Calculated properties

- Al6BAs7 in R3m: r2SCAN+D3(BJ)-ATM hole mass (harmonic mean over directions) 0.236 m_e
- In5SnSb3Te in P1, uniaxial strain ε = -2.4% along [010]: DFT-r2SCAN energy relative to the unstrained cell 3.248 meV/atom, uniaxial stress, positive in tension -1.235 GPa
- Cu2Au2Ag in C2/c, +1.5% biaxial strain in the (001) plane: DFT-PBEsol density of states within about 0.2 eV of the Fermi level 0.285 states/eV per atom, energy relative to the unstrained cell 3.950 meV/atom, mean in-plane stress, positive in tension 2.720 GPa
- CdHg3Te4 in R3m, pressurized to 2 GPa: HISS volume 33.2 Å³/atom
- SrSe in R3m: DFT-HSE06 theoretical band gap 3.20 eV [measured: SrSe (NaCl type, Fm-3m): optical gap 3.73 eV (300 K, absorption edge)]
- ZrNbMoIr in F-43m: DFT-HSE06 elastic constant C44 87.09 GPa, Poisson's ratio (Hill average) 0.291, longitudinal speed of sound in a polycrystal 5.707 km/s, transverse speed of sound in a polycrystal 3.098 km/s, elastic Debye temperature 401.4 K
- Mn2CoGa in F-43m, (111) biaxial strain, ε = +0.8%: DFT-PBEsol (remark: doubtful) density of states within about 0.2 eV of the Fermi level 0.303 states/eV per atom, mean Fermi velocity 1.727 10⁵ m/s, spin polarisation near the Fermi level 79.43 %, largest spin moment on one atom 2.626 μB, energy relative to the unstrained cell 1.947 meV/atom, mean in-plane stress, positive in tension 3.370 GPa
- LaPdAuAg in R3m: DFT-HSE06 formation energy -0.64 eV/atom
- Zr3S4Te2 in P3m1: r2SCAN+rVV10 (remark: without LO-TO splitting) highest zone-center phonon 327 cm-1
- ZrTiO4 in C2, (001) biaxial strain, ε = +1.5%: rigid-ion Morse (force field) (remark: doubtful) energy relative to the unstrained cell 7.074 meV/atom, mean in-plane stress, positive in tension 5.792 GPa
- GaPTe2Se2 in P1: mTASK theoretical band gap 1.68 eV
- InSn in P4/mmm: SCAN volume 27.0 Å³/atom
- BiSbGeO5 in Cm: DFT-PBEsol mean electronic relative permittivity 5.324, long-wavelength refractive index (mean over directions) 2.308
- BaSrAg2As2 in P-3m1: DFT-PBEsol bulk modulus 54 GPa
- CBrN in Pmmn, at 4 GPa: HSE06+BSE binding energy of the lowest direct exciton 1.520 eV, energy of the lowest bright exciton 4.745 eV, refractive index at 589 nm with excitons 1.969
- Rb2HfBrI5 in I4mm: DFT-r2SCAN formation energy -1.63 eV/atom
- La2Ni3Ge in P-6m2, (0001) biaxial strain, ε = -1%: DFT-PBEsol (remark: without LO-TO splitting) highest zone-center phonon 264 cm-1
- Cs3AuI2 in I4/mmm: r2SCAN-L hole mass (harmonic mean over directions) 1.458 m_e
- AuPS2 in Cm: r2SCAN+D4 formation energy -0.21 eV/atom
- Mg3GeN3 in R-3: DFT-PBEsol elastic Debye temperature 574.7 K
- CaH4O2BrCl in Cm: SOGGA11-X volume 18.1 Å³/atom
- Zr3Ru2NbN6 in P3m1: DFT-PBEsol (remark: without LO-TO splitting) highest zone-center phonon 621 cm-1
- Fe2Mn5CoAl4 in I4mm: BLYP magnetic moment 1.52 μB/atom
- BaZn2SiGe in Imm2: PET-MAD-S 1.6 (machine-learned potential) shear modulus (Hill average) 32.99 GPa, Young's modulus (Hill average) 82.58 GPa, Poisson's ratio (Hill average) 0.252, longitudinal speed of sound in a polycrystal 4.139 km/s, transverse speed of sound in a polycrystal 2.385 km/s, elastic Debye temperature 285.2 K